First-principles data

Formula  Case  Theory  Remark  Energy relative to the bulk rutile (P42/mnm) phase and free HF at 0 K [meV per cation]
unsupported 6-cation-layer slab model of the rutile (P42/mnm) TiO2 (101) surface  2×1 lateral supercell (A = 50 Å²), top and bottom surfaces each carrying 5 HF  r2SCAN+rVV10  not checked against measurements; these methods wrongly put other TiO2 phases below rutile  -295.3